DFT results

OFR2 predicts that the neutral In vacancy (V_In) in In1 O1 Sc3 (#221) (35 atoms per supercell, pure elements as reference) (remark: doubtful: it includes the strain energy of another functional's geometry) has a defect formation energy of 3.61 eV. PBEsol gives the (11-20) surface of PdAs2O6 (P-31m) (7.3 Å film) a surface energy per unit area of 0.97 J m⁻². r2SCAN gives La1 Ni4 Si2 (#140) a ΔEf of -0.57 eV/atom. HSE12s gives a Mn atom occupying a Cr lattice site (Mn_Cr) in Cr1 Pd1 Pt2 (#123) (substituted fraction x = 1/8) a near-Fermi-level density of states (DOS, window half-width ≈ 0.4 eV) of 0.575 states/eV per atom, a spin polarization near EF of 33.90 % and a largest single-site spin moment (m_max) of 4.558 Bohr magnetons. r2SCAN+D3(BJ) predicts that Au1 Cd1 Cs2 O1 (#11) has an average volume per atom of 30.5 Å³ per atom. r2SCAN gives Nb1 Ni2 (#194) a unit-cell edge length a of 4.762 Å, a unit-cell parameter c of 7.751 Å, a volumetric mass density of 9.177 g/cm3, a ⟨dNN⟩ of 2.486 Å and a shortest interatomic distance of 2.356 Å. PBEsol gives the (110) surface of La4CSe3 (P2/c) (10.7 Å film) a surface energy per unit area of 0.84 J m⁻². PBEsol predicts that the (11-20) surface of Co3Ni2Ag (P-6m2) (5.1 Å film) has a work function φ of 4.51 eV. LAK predicts that an As atom occupying a Se lattice site (As_Se) (site 1 of 2) in a sheet of In2 S1 Se2 (substituted fraction x = 1/8) (remark: doubtful) has an electron affinity χ of 4.83 eV. PBEsol gives the (100) surface of Sc2In2GaN5 (C2/m) (4.6 Å film) a work function φ of 4.82 eV. SCAN+rVV10 predicts that a (010)-oriented surface of Cu2 Si1 Te3 (#43) (film thickness 12.5 Å) (remark: doubtful: it includes the strain energy of another functional's geometry) has a surface energy per unit area of 0.51 J m⁻². PBEsol gives a (0001)-oriented surface of Pt3 Te8 (#148) (film thickness 7.2 Å) a work function φ of 4.62 eV.